Calculated properties

Task: estimate the r²SCAN with semicore states result for an O atom (bonded to 1 In and 3 Zn at 1.87 to 2.20 Å) in InGaZnO₄ with an amorphous structure (defect-free, quenched sample 2) (remark: such values missed their lab check; a learned potential made the glass).
Answer: quadrupole coupling C_Q of ¹⁷O -2.57 MHz